We ran r2SCAN on Sr7Pd24ZrO32 [Im-3] and found that its shear modulus μ is 68 GPa and its elastic modulus (E) is 180 GPa.

When BaMg5Hg2 [Immm] is calculated with r2SCAN, the magnetization M is 0.0 μB per atom.